crystal  symmetry  case  method  remark  axial ⁹¹Zr hyperfine coupling b (A∥ = a + 2b) [MHz]
HfZrO4  Pc  Mg on Hf's site next to N on O's site, polar orthorhombic phase, Hf and Zr in alternate (001) planes, charge +2, spin 1/2, on the O site with 2 Hf and 1 Zr at a mean 2.11 Å, about C1 symmetry, nucleus: Zr with 7 O at 2.09 to 2.29 Å, 3.02 Å from the atom with the most spin  r2SCAN on HSE06 geometries  the isotropic part lacks core polarization; in a test radical the isotropic part was over 25% off the all-electron value  -3.44
monoclinic ZrO2  P21/c  Ge on Zr's site next to Ge on Zr's site, charge +1, spin 1/2, about Ci symmetry, nucleus: Zr with 7 O at 2.02 to 2.72 Å, 2.72 Å from the atom with the most spin, mean of 2 alike  PBEsol on HSE06 geometries  the isotropic part lacks core polarization  -0.29